Simulation summary

## amorphous InGaZnO4 of low density (5.24 g/cm³), O atom (bonded to 2 In and 2 Zn; 3.96 Å from the defect) at an O vacancy (charge 0; the missing O was bonded to 2 In and 2 Zn; nearest metals In at 1.5 Å, Zn at 2.3 Å, In at 2.3 Å, Zn at 3.3 Å and Ga at 3.4 Å)
r²SCAN results
remark: not checked against measurements; a learned potential made the glass; with the core hole its sign may differ
initial-state O 1s core-level binding energy shift relative to the O average in the defect-free film: 0.48 eV
defect-induced initial-state shift in the O 1s binding energy of the same atom: -0.01 eV

## atomic iodine overlayer on the Mo/Si-terminated tetragonal MoSi₂(110) surface, 1.25 nm² surface supercell
RPBE//rev-vdW-DF2 results
remark: not checked against measurements
average formation energy per adsorbate with respect to I2 gas, 0.8 adsorbates/nm²: -1.34 eV
average formation energy per adsorbate with respect to I2 gas, 1.6 adsorbates/nm²: -1.32 eV
average formation energy per adsorbate with respect to I2 gas, 2.4 adsorbates/nm²: -1.28 eV
average formation energy per adsorbate with respect to I2 gas, 3.2 adsorbates/nm²: -1.28 eV
average formation energy per adsorbate with respect to I2 gas, 4.0 adsorbates/nm²: -1.26 eV
average formation energy per adsorbate with respect to I2 gas, 4.8 adsorbates/nm²: -1.25 eV

## silicon (100)-(2×1) with a single chlorine on each dimer atom, after 6.8 Cl per nm² are replaced by fluorine, removal of one surface atom as SiF(g), surface unit cell of 1.18 nm²
r²SCAN+rVV10 results
remark: not checked against measurements; an upper bound
ΔE_rem (minimum over sites found, any ligands supplied by the surface): 6.08 eV

## monoclinic HfO₂, hydrogen in an interstitial position, Δμi = 0 for all elements, relative to the elemental phases
rev-vdW-DF2 with HSE06 band edges results
remark: a lower state may be missing; not checked against measurements
defect formation enthalpy with the Fermi energy at midgap: 0.36 eV
most stable charge state with the Fermi level at midgap: 1 e

## surface reaction CH₃C(C)C(CC)CHCHCC_ads → CH₃C(C)C(C)CHCHCC_ads + C_ads over Ru(0001)
r²SCAN+rVV10//rev-vdW-DF2 results
remark: not checked against measurements
reaction energy with each species adsorbed separately: -0.59 eV

## gaseous GaMe2(NHiPr)
PBE0-D3(BJ) results
electric dipole moment: 0.05 D
HOMO level: -6.41 eV
calculated HOMO-LUMO energy gap: 6.04 eV
zero-point vibrational correction: 477.5 kJ mol⁻¹
S°(298 K): 445 J/(mol K)
harmonic wavenumber of the most intense infrared absorption: 1201 cm⁻¹

## bare Al(111), surface Al atom (bonded to 6 Al, and to Cl and Ti of the adsorbate; 0.3 Å above the adsorbate-free surface's top heavy atom; one of 2 alike) beside intact adsorbed TiCl4, coverage 0.91 per nm²
PBEsol ΔSCF on r²SCAN+rVV10 geometries results
remark: its lab check passed, but had no case like this
Al 2p3/2 binding energy (referenced to the Fermi level, calibrated to one measured line): 73.12 eV
Al 2p3/2 core-level shift with respect to the substrate line: 0.48 eV

## short-circuited Ni(111)/wurtzite AlN(0001)/Ni(111) capacitor, 8 cation layers thick, fcc Ni strained to match the film, abrupt interfaces, single domain
r²SCAN+rVV10 results
remark: not checked against measurements
bulk-normalized out-of-plane polarization at the film's midplane: 100 %

## lone Co adatom on the Ni-alloyed Mo(110) surface, with Ni in 25% of top-layer sites
GGA-PBEsol results
remark: not checked against measurements; the added element's arrangement is assumed
lowest hopping diffusion barrier: 0.667 eV
energy barrier for the exchange mechanism with a surface atom: 0.708 eV

## gaseous WCl5(SH), name: pentachloro(sulfanyl)tungsten
ωB97M-V//ωB97X-D3(BJ) results
remark: not checked against measurements
vertical ionization energy: 10.04 eV
IP_ad: 9.13 eV

## gas-phase reaction AsMe2(SH) → AsMe2 + SH
a collision-limit estimate on ωB97M(2)//PBE0-D3(BJ) results
remark: not checked against measurements
upper-bound log10 k(p→∞) at 200 °C, with k in s⁻¹: -12.7
upper-bound log10 k(p→∞) at 300 °C, with k in s⁻¹: -7.4
upper-bound log10 k(p→∞) at 400 °C, with k in s⁻¹: -3.7

## reaction [Ta(C₃H₂O₄)(OH)₃(H₂O)](aq) ⇌ [TaO(C₃H₂O₄)(OH)₂(H₂O)]⁻(aq) + H⁺(aq), ligand, in any protonation state: malonate
r²SCAN-D4/SMD//B3LYP-D4 with no outer waters and a literature proton hydration energy results
remark: the same calculation in ωB97M-V/SMD missed its lab check; the method's mean absolute error on like measurements is 4.0 log units
dissociation constant (pKa, 25 °C): 3.0

## rutile TiO2 with 1 Y for Ti and 1 Ta for Ti in 16 formula units, lowest arrangement found, stress-free, space group Cm, the ideal rutile cell's axes a ≤ b, single domain at 0 K and fixed strain
LDA results
remark: the same calculation in r2SCAN+rVV10 missed its lab check; the rutile cell can't hold a distortion that may lower it; a very soft mode makes the permittivity uncertain along one axis; functionals disagree on how polar it is; the cell is polar, so this may be a frozen ferroelectric's response; undoped rutile TiO2 comes out much too soft
Tr(ε_static)/3: 680
εs along a: 429
static permittivity εb: 429
static dielectric tensor component εcc: 1170

## bare Cu(111) slab, inhibitor layer of HCOOH (bound by HCOOH → CHO2* + ½ H2), 1.48 nm² surface unit cell
rev-vdW-DF2//r²SCAN+rVV10 results
remark: r2SCAN+rVV10 missed its lab check on layers' densities and losses
differential reaction energy per molecule between coverages of 4.7 and 5.4 nm⁻²: -0.52 eV
differential reaction energy per molecule between coverages of 5.4 and 6.1 nm⁻²: -0.39 eV
differential reaction energy per molecule between coverages of 6.1 and 6.7 nm⁻²: -0.14 eV
differential reaction energy per molecule between coverages of 6.7 and 7.4 nm⁻²: 0.20 eV

## Pb1 Te1 (space group Fm3̄m), cleavage along the (110) plane, cleaved between atomic layers 2.31 Å apart, each surface terminated by both Pb and Te
HSE06 on r²SCAN geometries results
remark: not checked against measurements
work of cleavage into two relaxed (1×1) surfaces: 0.661 J m-2

## Al(CH₃CH(CH₂)CH₃)2(acac)(ads) on RhAl(110) (Al/Rh termination), acac: acetylacetonate
detailed balance with unit sticking on optB88-vdW//rev-vdW-DF2 results
remark: the same calculation in rev-vdW-DF2 missed its lab check on binding energies
log10 of the desorption rate constant in s⁻¹ at 200 °C: 1.6
log10 of the desorption rate constant in s⁻¹ at 300 °C: 5.1
log10 of the desorption rate constant in s⁻¹ at 400 °C: 7.6

## reaction Ti(CH3CH(CH3)OH)(CH3CH(CH3)O)2(NH)* → Ti(CH3CH(CH3)O)2(NH)* + CH3CH(CH3)OH* on N/Ti-terminated TiN(100)
harmonic transition-state theory on rev-vdW-DF2 results
remark: this method missed its lab check on barriers
lg(k_fwd/s⁻¹) at 200 °C: 7.6
lg(k_fwd/s⁻¹) at 300 °C: 8.5
lg(k_fwd/s⁻¹) at 400 °C: 9.2
lg(k_rev/s⁻¹) at 300 °C, site-normalised, unit coverages: 10.8

## manganese–cobalt neutral-atom pair in isolation, manganese projectile, cobalt target at rest, energies in the laboratory system, classical scattering by the repulsive branch of the lowest state identified
scalar-relativistic r²SCAN results
remark: not checked against measurements
stopping cross section due to elastic nuclear collisions at 193 eV: 283 eV Å²
stopping cross section due to elastic nuclear collisions at 580 eV: 537 eV Å²
stopping cross section due to elastic nuclear collisions at 1932 eV: 983 eV Å²
stopping cross section due to elastic nuclear collisions at 5797 eV: 1570 eV Å²

## W-O bond-breaking step in wet etching of WO₃ (modeled by the WO₂(OH)-OWO₂OH cluster) by liquid water, +3 explicit H2O, pure H2O, hydrolysis
PBE0-D3(BJ)/SMD//B3LYP-D4 results
remark: this method missed its lab check; the change with temperature is unreliable; the metal has fewer neighbors than in many solids, so may react far more easily than its film; the metal may hold too few waters; ωB97M-V's barriers on metals are below measured ones; forms with a further bridge, which can be much lower, were left out
log10 k (Eyring, per bond, k in s⁻¹, 80 °C, pure water): 7.6
log10 k (Eyring, per bond, k in s⁻¹, 160 °C, pure water): 8.4

## an O vacancy with added S near the interface of amorphous HfO2 on amorphous InGaZn4O7, 0.6 Å into the amorphous InGaZn4O7 from interface 1
TASK results
remark: one site in one model; shallow levels aren't counted; includes a wider rearrangement of the stack
stable charge state q at EF = EV (amorphous InGaZn₄O₇): 4 e
equilibrium charge state at EF = EC in a-InGaZn₄O₇: 0.00 e

## Ge(001)-(2×1) with all other surface sites capped by Cl, reaction Si2H6(g) → SiH3* + SiH3* (dissociative adsorption) at the two atoms of one dimer (bare Ge and bare Ge), surface cell area 2.56 nm²
HSE06-D3(BJ)//r²SCAN+rVV10 results
remark: r2SCAN+rVV10 missed its lab check on barriers; the saddle may be that of another motion
activation barrier relative to the adsorbed state: 0.51 eV
ETS relative to separated reactants: -0.58 eV
reverse reaction barrier: 1.82 eV
ΔE‡_overall, largest rise from any state to a subsequent one: 0.51 eV

## transition state of the gas-phase ligand exchange Ru(C2H5)Cp(CO)2 + Al(CH3)3 → Ru(CH3)Cp(CO)2 + Al(C2H5)(CH3)2, S = 0 pathway, step 1 of 2
ωB97X-D3(BJ) results
d(Ru–C) for the bond broken by the reaction: 2.20 Å
Mayer bond index of the Ru-C bond that the reaction cleaves: 0.75
d(Al–C) for the bond broken by the reaction: 2.03 Å
Mayer bond index of the Al-C bond that the reaction cleaves: 0.80
Ru–C distance (bond formed in the reaction): 2.69 Å
Ru-C Mayer bond order (bond formed by the reaction): 0.27

## additional N atom in a-TaN, ensemble average over cells, no zero-point contribution
r²SCAN results
remark: not checked against measurements; exchange with the host's own atoms wasn't searched, and may be easier; for H in metallic glasses such barriers are mostly above the measured ones; a learned potential made the glass
per-atom activation energy of the permeation coefficient with N₂ gas as the reference state: 1.25 eV

## gaseous MoCp2F, name: bis(cyclopentadienyl)fluoromolybdenum
ωB97M-V//ωB97X-D3(BJ) results
remark: not checked against measurements
IP_ad: 6.09 eV
E(neutral) − E(anion) with both at the neutral equilibrium geometry: 0.33 eV
EA (adiabatic): 0.75 eV
vertical electron detachment energy of the anion: 1.01 eV

## Zr(0001) substrate with a pseudomorphic Rh coating
r²SCAN+rVV10 results
film strain from lattice mismatch, own FCC (111) reference (+ = tensile, − = compressive): 20.7 %

## a-SiO₂ slab with 4.1 surface OH per nm², reaction C4H12NOSi* + H* → C4H13NOSi at a full inhibitor layer of bis(dimethylamino)dimethylsilane (bound by SiMe2(NMe2)2 + H* → SiC4H12N* + C2H7N; 2.1 per nm²), 1.45 nm² surface unit cell
optB88-vdW//r²SCAN+rVV10 results
remark: r2SCAN+rVV10 missed its lab check on layers' densities and losses; one patch of a glass that a learned potential made; the adsorbed product is no minimum; the slab has a lower form
heat of reaction at the DFT energy level (ΔE), to adsorbed products: 1.70 eV
desorption energy of the gaseous by-product: 0.83 eV

## hydroxylated ZrO₂(1̄11) in the monoclinic phase, with 4.5 bridging OH/nm², reaction HfCp(OMe)3 → Hf(C5H5)(OMe)2* + OMe* (with one of the surface's OH pulled off it and onto the Hf; HfCp(OMe)3 = (cyclopentadienyl)trimethoxohafnium), 1.33 nm² surface unit cell
r²SCAN+rVV10 results
Hf–O separation at the saddle point for the bond that forms: 2.08 Å
O–Zr separation at the saddle point for the bond that forms: 2.06 Å
dTS(Hf–O) of the bond cleaved in the reaction: 3.00 Å
lower bound on the imaginary frequency along the reaction coordinate at the transition state: 35 cm⁻¹

## β-Ga2O3 (C2/m) with S on 2.78% of the O sites (1.6×10²¹ cm⁻³), periodic array of neutral dopants, site beside 3 Ga (1 of them tetrahedral), at the undoped r2SCAN lattice, no spin-orbit coupling
r²SCAN results
remark: not checked against measurements
electron–dopant scattering potential (rms matrix element × cell volume) for states 0.67 Å⁻¹ apart and 1.21 eV from the band edge: 15 eV Å³

## 2H-WSe₂, hydrogen in an interstitial position paired with hydrogen in an interstitial position, 2H polytype, at the measured lattice, charge 0, Ci but nearly C2h symmetry, atom: the other of the defect's two H, with 1 H as neighbours
r²SCAN results
largest principal self-force constant with all other atoms frozen: 32.7 eV/Å²
on-site IFC (intermediate axis, other atoms fixed): 1.20 eV/Å²
on-site force constant along the softest direction (all other atoms fixed): 0.71 eV/Å²
harmonic zero-point energy difference (H minus D): 57 meV

## zinc-blende SiC, calcium atom occupying a silicon lattice site, defect charge +1, spin moment 3 μB, concentration 1·10²⁰ cm⁻³, neglecting scattering by free electrons and holes
PBEsol (partly with r²SCAN force constants) + T-matrix and Boltzmann transport results
remark: the same calculation in r2SCAN missed its lab check on dopants that give free carriers; the defect's scattering is probably a little low; leaves out scattering by the defect's spin or reorientation; from a small supercell, whose images affect the defect strongly
mode-averaged phonon-defect scattering rate at ν = 2 THz: 2.0 ns⁻¹
mode-averaged phonon-defect scattering rate at ν = 3 THz: 42 ns⁻¹
mode-averaged phonon-defect scattering rate at ν = 4 THz: 420 ns⁻¹
mode-averaged phonon-defect scattering rate at ν = 6 THz: 67 ns⁻¹
mode-averaged phonon-defect scattering rate at ν = 8 THz: 110 ns⁻¹
mode-averaged phonon-defect scattering rate at ν = 12 THz: 130 ns⁻¹

## wurtzite AlN (space group P63mc), O on N's site next to interstitial H, charge +1, spin 1/2, about Cs symmetry, nucleus: Al with 4 N at 1.88 to 1.90 Å, 3.96 Å from the atom with the most spin, mean of 2 alike
r²SCAN on HSE06 geometries results
remark: this charge is never the stable one
N↑ − N↓ in the atom's Voronoi cell: 0.014 electrons

## diamond (C), substitutional magnesium impurity, defect charge +1, spin moment 3 μB, concentration 1·10²⁰ cm⁻³, neglecting scattering by free electrons and holes
PBEsol (partly with r²SCAN force constants) + T-matrix and Boltzmann transport results
remark: the same calculation in r2SCAN missed its lab check on dopants that give free carriers; leaves out scattering by the defect's spin or reorientation; from a small supercell, whose images affect the defect strongly
lattice thermal conductivity at 300 K with a boundary scattering length of 20 nm: 63.8 W m-1 K-1
lattice thermal conductivity at 300 K with a boundary scattering length of 100 nm: 173 W m-1 K-1
lattice thermal conductivity at 300 K with a boundary scattering length of 1000 nm: 338 W m-1 K-1